At the DFT-r2SCAN level, KZn4As3 (space group P4/mmm) shows an atomic volume of 22 Å^3/atom.